At the r²SCAN+U shifted to the HSE06 gap level, Rb3UI2Br6 (C2/m) shows a refractive index at 589 nm (at 24° from a) of 0.54, a refractive index at 589 nm (along b) of 1.44 and a refractive index at 589 nm (at 25° from c) of 1.49.

At the r²SCAN+rVV10 level, C$_{34}$H$_{26}$ (P$\bar{1}$) shows an energy above hull of 171 meV/atom, a cohesive energy of 5.35 eV/atom and a density of 1.23 g/cm³.

According to r²SCAN+rVV10, C$_{8}$H$_{8}$Cu$_{2}$N$_{8}$ (P2$_{1}$/c) has an electron mass (at 4° from the normal to the bc plane) of 1.3 m_e, an electron mass (along b) of 1.8 m_e and an electron mass (at 4° from c) of 5.7 m_e.

At the r²SCAN+U+rVV10 level, Sr$_{2}$CuO$_{2}$IBr (I4mm) shows a quadrupole coupling size (O) of 6.71 MHz, a highest NQR line (O) of 1.98 MHz, a field gradient Vzz (I) of 9.15 ×10²¹ V/m², a field gradient's asymmetry (I) of 0.00, a quadrupole coupling size (I) of 152 MHz and a highest NQR line (I) of 45.7 MHz.

According to r²SCAN+rVV10 shifted to the HSE06 gap, FrK4Br5 (Immm) has an onset of direct absorption at 1 per μm of 5.41 eV, a computed onset above band gap of 0.17 eV, an onset of direct absorption at 10 per μm of 6.28 eV, a direct absorption at 589 nm of 0.00 per μm and an efficiency of an ideal solar cell 0.5 μm thick by direct absorption of 0.0 %.

At the r2SCAN meta-GGA level, NbCoIr$_{2}$ (Amm2) shows a plasma frequency of 3.27 eV, a rms Fermi velocity of 3.76 ×10⁵ m/s, a resistivity times mean free path of 19.1 ×10⁻¹⁶ Ω m², a lowest plasma frequency of 3.13 eV, a highest plasma frequency of 3.49 eV and a resistivity times mean free path along best axis of 15.8 ×10⁻¹⁶ Ω m².

At the r2SCAN meta-GGA level, Hf$_{5}$CoRu$_{4}$ (P4/mmm) shows a shear modulus of 99.4 GPa, a Young's modulus of 255 GPa, a Poisson ratio of 0.28, a density of 13.5 g/cm³, a hydrostatic bulk modulus of 194 GPa and a universal anisotropy index of 0.19.

At the r2SCAN meta-GGA level, La3Al2Si4 (C2/m) shows an elastic constant (C11) of 152 GPa, an elastic constant (C12) of 55.7 GPa, an elastic constant (C13) of 24.9 GPa, an elastic constant (C22) of 152 GPa, an elastic constant (C23) of 57.5 GPa and an elastic constant (C33) of 166 GPa.

At the r²SCAN+rVV10 level, SbPO$_{2}$F$_{6}$ (P$\bar{1}$) shows an elastic constant (C24) of 0.8 GPa, an elastic constant (C25) of -0.9 GPa, an elastic constant (C26) of -1.6 GPa, an elastic constant (C34) of -0.4 GPa, an elastic constant (C35) of -0.6 GPa and an elastic constant (C36) of 1.0 GPa.

At the r2SCAN meta-GGA level, SrPtAs (P$\bar{6}$m2) shows a plasma frequency of 4.93 eV, a rms Fermi velocity of 6.80 ×10⁵ m/s, a resistivity times mean free path of 15.2 ×10⁻¹⁶ Ω m², a lowest plasma frequency of 2.07 eV, a highest plasma frequency of 5.85 eV and a resistivity times mean free path along best axis of 11.5 ×10⁻¹⁶ Ω m².

According to r²SCAN+rVV10 shifted to the HSE06 gap, C$_{14}$H$_{19}$NO (Pc) has a refractive index at 589 nm (at 28° from a) of 1.68, a refractive index at 589 nm (along b) of 1.70 and a refractive index at 589 nm (at 45° from c) of 1.79.

At the r²SCAN+rVV10 shifted to the HSE06 gap level, C$_{12}$H$_{28}$Cs$_{2}$MgN$_{12}$O$_{22}$ (P$\bar{1}$) shows a refractive index at 589 nm (at 15° from a) of 1.46, a refractive index at 589 nm (nearly perpendicular to the ac plane) of 1.72 and a refractive index at 589 nm (along c) of 1.75.

According to r2SCAN meta-GGA, Tl$_{2}$Mn$_{3}$S$_{6}$ (C2/m) has a band centre from the Fermi level (filled shells, S 3p) of -3.46 eV.

According to r2SCAN meta-GGA, TaMnRhGa (F$\bar{4}$3m) has a shear modulus of 121 GPa, a Young's modulus of 311 GPa, a Poisson ratio of 0.28, a density of 12.2 g/cm³, a hydrostatic bulk modulus of 238 GPa and a universal anisotropy index of 0.06.

According to r2SCAN meta-GGA, USi$_{3}$ (Pm$\bar{3}$m) has a unscreened plasma energy of free electrons of 5.52 eV, a lowest plasmon of 18.15 eV, a plasmonic quality −ε1/ε2 at 633 nm of 0.08, a sunlight absorbed by an opaque piece of 36 %, a daylight through a 10 nm film of 17 % and a mean interband ε2 from 800 to 2500 nm of 40.

At the r2SCAN meta-GGA level, K$_{3}$Mg$_{2}$ZnF$_{9}$ (P$\bar{3}$m1) shows a mean Bader charge (K) of 0.89 e, a mean Bader charge (Mg) of 1.79 e, a mean Bader charge (Zn) of 1.52 e and a mean Bader charge (F) of -0.86 e.

At the r2SCAN meta-GGA level, NiPd4 (I4/mmm) shows a reflectance (450 nm) of 66 %, a reflectance (550 nm) of 69 %, a reflectance (633 nm) of 73 % and a reflectance (650 nm) of 73 %.

At the r2SCAN meta-GGA level, NaAlCr$_{2}$O$_{8}$ (C2/m) shows an energy of formation of -2.2 eV per atom.

According to r2SCAN meta-GGA, NdSmO$_{2}$Se (P3m1) has a volume of 19 Å³ per atom.

According to r²SCAN+U+rVV10, Cs$_{3}$WCl$_{7}$ (P4/mbm) has a computed band gap of 1.6 eV.

At the r²SCAN+U level, KU$_{2}$(PO$_{4}$)$_{3}$ (R$\bar{3}$c) shows a nearest neighbours (P–O) of 1.54 Å, a nearest neighbours (U–O) of 2.24 Å and a nearest neighbours (K–O) of 2.87 Å.

At the r²SCAN+U level, CoCrO$_{4}$ (Cmcm) shows a hole mass (along b) of 1.9 m_e, a hole mass (along a) of 1.9 m_e and a hole mass (along c) of 3.6 m_e.

According to r2SCAN meta-GGA, Bi$_{2}$B$_{8}$O$_{15}$ (P$\bar{1}$) has a mean Bader charge (Bi) of 2.08 e, a mean Bader charge (B) of 2.43 e and a mean Bader charge (O) of -1.57 e.

At the r2SCAN meta-GGA level, Ca2Au5Al3 (Cmc21) shows a mean Bader basin volume (Ca) of 12.9 Å³, a mean Bader basin volume (Au) of 28.3 Å³ and a mean Bader basin volume (Al) of 9.6 Å³.